Relaxed structures from a DFT study of SiOCH3 adsorbed on Si-terminated ZrSi2(021) (axes c < a < b)

They can include metastable forms and reference structures, such as a clean host or a free molecule. Learned potentials proposed many of the starting structures, and made any amorphous part.

A slab (CH3OSi37Zr18), relaxed in rev-vdW-DF2 with the first 30 atoms held:
60
Lattice="9.9472 0 0 -3.7619 9.2084 0 0 0 27.5" pbc="T T F"
Si 2.498 0.55 6
Si 4.559 3.619 6
Si 6.621 6.689 6
Si 7.399 1.712 6.352
Si -0.487 4.781 6.352
Si 1.575 7.851 6.352
Zr 9.669 0.187 7.045
Zr 1.783 3.256 7.045
Zr 3.845 6.326 7.045
Zr 4.782 1.242 7.301
Zr 6.844 4.311 7.301
Zr -1.041 7.381 7.301
Si -0.833 2.787 7.993
Si 1.229 5.856 7.993
Si 3.291 8.926 7.993
Si 2.007 0.879 8.345
Si 4.068 3.949 8.345
Si 6.13 7.018 8.345
Si 5.917 2.707 9.291
Si -1.969 5.777 9.291
Si 0.093 8.846 9.291
Si 8.756 0.8 9.642
Si 0.871 3.869 9.642
Si 2.932 6.939 9.642
Zr 3.141 2.345 10.335
Zr 5.202 5.414 10.335
Zr -2.683 8.484 10.335
Zr 6.14 0.33 10.591
Zr 8.202 3.4 10.591
Zr 0.316 6.469 10.591
Si 0.504 1.884 11.263
Si 2.571 4.96 11.261
Si 4.632 8.025 11.286
Si 5.423 3.044 11.655
Si -2.482 6.122 11.671
Si -0.404 9.175 11.655
Si 7.24 1.831 12.609
Si -0.648 4.889 12.605
Si 1.406 7.952 12.61
Si 2.269 2.929 12.838
Si 4.321 6.035 13.035
Si -3.595 9.064 13.037
Zr 4.567 1.388 13.639
Zr 6.629 4.466 13.663
Zr -1.266 7.522 13.663
Zr -0.343 2.519 13.834
Zr 1.661 5.502 13.832
Zr 3.729 8.631 13.879
Si 1.921 0.982 14.453
Si 3.94 3.995 14.451
Si 5.948 7.139 14.564
Si 7.053 1.957 14.951
Si -0.91 5.067 14.958
Si 1.216 8.074 14.953
Si 1.964 3.119 15.547
O 1.818 3.172 17.193
H 3.076 4.758 17.747
H 1.318 5.116 17.786
C 2.081 4.343 17.976
H 2.045 4.05 19.033

A slab (CH3OSi37Zr18), relaxed in rev-vdW-DF2 with the first 30 atoms held:
60
Lattice="9.9472 0 0 -3.7619 9.2084 0 0 0 27.5" pbc="T T F"
Si 2.498 0.55 6
Si 4.559 3.619 6
Si 6.621 6.689 6
Si 7.399 1.712 6.352
Si -0.487 4.781 6.352
Si 1.575 7.851 6.352
Zr 9.669 0.187 7.045
Zr 1.783 3.256 7.045
Zr 3.845 6.326 7.045
Zr 4.782 1.242 7.301
Zr 6.844 4.311 7.301
Zr -1.041 7.381 7.301
Si -0.833 2.787 7.993
Si 1.229 5.856 7.993
Si 3.291 8.926 7.993
Si 2.007 0.879 8.345
Si 4.068 3.949 8.345
Si 6.13 7.018 8.345
Si 5.917 2.707 9.291
Si -1.969 5.777 9.291
Si 0.093 8.846 9.291
Si 8.756 0.8 9.642
Si 0.871 3.869 9.642
Si 2.932 6.939 9.642
Zr 3.141 2.345 10.335
Zr 5.202 5.414 10.335
Zr -2.683 8.484 10.335
Zr 6.14 0.33 10.591
Zr 8.202 3.4 10.591
Zr 0.316 6.469 10.591
Si 0.504 1.884 11.263
Si 2.571 4.96 11.261
Si 4.632 8.025 11.286
Si 5.423 3.044 11.655
Si -2.482 6.122 11.671
Si -0.404 9.175 11.655
Si 7.24 1.831 12.609
Si -0.648 4.889 12.605
Si 1.406 7.952 12.61
Si 2.269 2.929 12.838
Si 4.321 6.035 13.035
Si -3.595 9.064 13.037
Zr 4.567 1.388 13.639
Zr 6.63 4.466 13.663
Zr -1.266 7.522 13.663
Zr -0.343 2.519 13.833
Zr 1.662 5.501 13.832
Zr 3.729 8.63 13.879
Si 1.921 0.981 14.453
Si 3.941 3.995 14.451
Si 5.948 7.139 14.564
Si 7.054 1.957 14.951
Si -0.91 5.067 14.958
Si 1.216 8.074 14.953
Si 1.964 3.118 15.547
O 1.817 3.171 17.193
H 3.015 4.814 17.713
H 1.243 5.082 17.818
C 2.05 4.348 17.975
H 2.068 4.047 19.03

A slab (CH3OSi37Zr18), relaxed in rev-vdW-DF2 with the first 30 atoms held:
60
Lattice="9.9472 0 0 -3.7619 9.2084 0 0 0 27.5" pbc="T T F"
Si 2.498 0.55 6
Si 4.559 3.619 6
Si 6.621 6.689 6
Si 7.399 1.712 6.352
Si -0.487 4.781 6.352
Si 1.575 7.851 6.352
Zr 9.669 0.187 7.045
Zr 1.783 3.256 7.045
Zr 3.845 6.326 7.045
Zr 4.782 1.242 7.301
Zr 6.844 4.311 7.301
Zr -1.041 7.381 7.301
Si -0.833 2.787 7.993
Si 1.229 5.856 7.993
Si 3.291 8.926 7.993
Si 2.007 0.879 8.345
Si 4.068 3.949 8.345
Si 6.13 7.018 8.345
Si 5.917 2.707 9.291
Si -1.969 5.777 9.291
Si 0.093 8.846 9.291
Si 8.756 0.8 9.642
Si 0.871 3.869 9.642
Si 2.932 6.939 9.642
Zr 3.141 2.345 10.335
Zr 5.202 5.414 10.335
Zr -2.683 8.484 10.335
Zr 6.14 0.33 10.591
Zr 8.202 3.4 10.591
Zr 0.316 6.469 10.591
Si 0.504 1.884 11.263
Si 2.571 4.959 11.261
Si 4.632 8.025 11.286
Si 5.424 3.044 11.655
Si -2.482 6.122 11.671
Si -0.404 9.175 11.655
Si 7.241 1.83 12.609
Si -0.648 4.889 12.606
Si 1.406 7.952 12.61
Si 2.269 2.929 12.838
Si 4.321 6.035 13.036
Si -3.595 9.064 13.038
Zr 4.568 1.388 13.639
Zr 6.63 4.466 13.662
Zr -1.266 7.521 13.663
Zr -0.343 2.519 13.834
Zr 1.662 5.501 13.832
Zr 3.729 8.63 13.879
Si 1.921 0.981 14.453
Si 3.941 3.995 14.451
Si 5.948 7.138 14.565
Si 7.054 1.957 14.951
Si -0.91 5.067 14.958
Si 1.216 8.074 14.953
Si 1.965 3.117 15.548
O 1.825 3.169 17.194
H 3.107 4.734 17.748
H 1.353 5.117 17.795
C 2.106 4.332 17.98
H 2.07 4.036 19.035

A slab (CH3OSi37Zr18), relaxed in rev-vdW-DF2 with the first 30 atoms held:
60
Lattice="9.9472 0 0 -3.7619 9.2084 0 0 0 27.5" pbc="T T F"
Si 2.498 0.55 6
Si 4.559 3.619 6
Si 6.621 6.689 6
Si 7.399 1.712 6.352
Si -0.487 4.781 6.352
Si 1.575 7.851 6.352
Zr 9.669 0.187 7.045
Zr 1.783 3.256 7.045
Zr 3.845 6.326 7.045
Zr 4.782 1.242 7.301
Zr 6.844 4.311 7.301
Zr -1.041 7.381 7.301
Si -0.833 2.787 7.993
Si 1.229 5.856 7.993
Si 3.291 8.926 7.993
Si 2.007 0.879 8.345
Si 4.068 3.949 8.345
Si 6.13 7.018 8.345
Si 5.917 2.707 9.291
Si -1.969 5.777 9.291
Si 0.093 8.846 9.291
Si 8.756 0.8 9.642
Si 0.871 3.869 9.642
Si 2.932 6.939 9.642
Zr 3.141 2.345 10.335
Zr 5.202 5.414 10.335
Zr -2.683 8.484 10.335
Zr 6.14 0.33 10.591
Zr 8.202 3.4 10.591
Zr 0.316 6.469 10.591
Si 0.512 1.881 11.274
Si 2.576 4.954 11.274
Si 4.643 8.017 11.294
Si 5.391 3.051 11.655
Si -2.487 6.125 11.664
Si -0.425 9.203 11.655
Si 7.217 1.828 12.582
Si -0.682 4.912 12.648
Si 1.399 7.975 12.582
Si 2.246 2.946 12.982
Si 4.3 5.984 12.973
Si -3.551 9.104 12.973
Zr 4.54 1.404 13.646
Zr 6.582 4.442 13.636
Zr -1.261 7.574 13.636
Zr 3.703 8.648 13.848
Zr -0.403 2.477 13.858
Zr 1.678 5.575 13.858
Si 1.822 1.031 14.512
Si 3.858 4.063 14.512
Si 5.891 7.179 14.457
Si 7.028 1.959 14.923
Si 1.206 8.101 14.923
Si -0.813 5 15.029
Si 7.353 6.196 15.851
O 7.259 6.26 17.498
H 5.234 6.578 17.942
H 6.263 8.047 17.954
C 6.23 6.974 18.198
H 6.413 6.836 19.27

A slab (CH3OSi37Zr18), relaxed in rev-vdW-DF2 with the first 30 atoms held:
60
Lattice="9.9472 0 0 -3.7619 9.2084 0 0 0 27.5" pbc="T T F"
Si 2.498 0.55 6
Si 4.559 3.619 6
Si 6.621 6.689 6
Si 7.399 1.712 6.352
Si -0.487 4.781 6.352
Si 1.575 7.851 6.352
Zr 9.669 0.187 7.045
Zr 1.783 3.256 7.045
Zr 3.845 6.326 7.045
Zr 4.782 1.242 7.301
Zr 6.844 4.311 7.301
Zr -1.041 7.381 7.301
Si -0.833 2.787 7.993
Si 1.229 5.856 7.993
Si 3.291 8.926 7.993
Si 2.007 0.879 8.345
Si 4.068 3.949 8.345
Si 6.13 7.018 8.345
Si 5.917 2.707 9.291
Si -1.969 5.777 9.291
Si 0.093 8.846 9.291
Si 8.756 0.8 9.642
Si 0.871 3.869 9.642
Si 2.932 6.939 9.642
Zr 3.141 2.345 10.335
Zr 5.202 5.414 10.335
Zr -2.683 8.484 10.335
Zr 6.14 0.33 10.591
Zr 8.202 3.4 10.591
Zr 0.316 6.469 10.591
Si 0.514 1.884 11.274
Si 2.581 4.948 11.293
Si 4.635 8.02 11.274
Si 5.398 3.055 11.664
Si -2.486 6.134 11.654
Si -0.433 9.191 11.655
Si 7.204 1.843 12.648
Si -0.663 4.906 12.582
Si 1.393 7.967 12.582
Si 2.238 2.914 12.973
Si 4.334 6.034 12.973
Si -3.578 9.084 12.982
Zr 4.52 1.373 13.638
Zr 6.624 4.505 13.635
Zr -1.283 7.543 13.646
Zr 1.642 5.579 13.848
Zr -0.383 2.505 13.859
Zr 3.721 8.616 13.858
Si 1.795 0.993 14.513
Si 3.829 4.109 14.457
Si 5.945 7.169 14.512
Si -0.856 5.031 14.923
Si 1.204 8.098 14.923
Si 7.072 1.93 15.03
Si 5.296 3.134 15.851
O 5.216 3.219 17.497
H 4.369 5.089 17.929
H 3.228 3.704 17.958
C 4.255 4.025 18.194
H 4.441 3.895 19.267
